First-principles data

free-standing 2H-WSe₂ monolayer with an adsorbed P atom was studied in r²SCAN+rVV10 (remark: the same atoms are lower as another defect; not checked against measurements), where its formation energy when neutral (from black P) equals 3.18 eV. S-site Si in free-standing 2H-MoS₂ single layer was studied in r²SCAN+rVV10 (remark: not checked against measurements), where its formation energy when neutral (from diamond-structure Si and α-S) equals 3.76 eV. W-site Ru in free-standing 2H-WS₂ single layer was studied in r²SCAN+rVV10 (remark: not checked against measurements), where its formation enthalpy of the neutral defect with respect to hcp Ru and bcc W equals 2.91 eV. Se-site Sb in free-standing 2H-MoSe₂ single layer was studied in rev-vdW-DF2 (remark: a lower bound, as the guest's own compounds aren't counted; not checked against measurements), where its formation energy of the neutral defect (Mo-rich, Sb from solid Sb) equals 1.09 eV and its formation energy of the neutral defect (Se-rich, Sb from solid Sb) equals 2.01 eV.